formula; case; method; remark; log₁₀ of the net reaction rate per surface site (s⁻¹) at 150 °C, side reactions ignored; log₁₀ of the net reaction rate per surface site (s⁻¹) at 250 °C, side reactions ignored; log₁₀ of the net reaction rate per surface site (s⁻¹) at 350 °C, side reactions ignored
amorphous SiO2 surface with an OH density of 4.1 nm⁻²; "reaction O-[C3H9Si]* + AlCl3 → O-AlCl2* + [C3H9Si]Cl at a full inhibitor layer of (dimethylamino)trimethylsilane (bound by SiMe3(NMe2) + H* → SiC3H9* + C2H7N; 2.8 per nm²), less one molecule per cell,, 10 Pa gas pressure, 1.45 nm² cell"; transition-state theory on optB88-vdW//r2SCAN+rVV10; "not checked against measurements; one patch of a glass that a learned potential made; the slab has a lower form; with estimated vibrations"; -5.4; -2.0; -1.1